Task: estimate the PBE+D3 result for a neutral Se monovacancy in ordered CdS$_{0.75}$Se$_{0.25}$ in P3m1, trigonal (pure-element reservoirs, 32-atom supercell) (remark: doubtful: it includes the strain energy of another functional's geometry).
Answer: formation energy 2.7 eV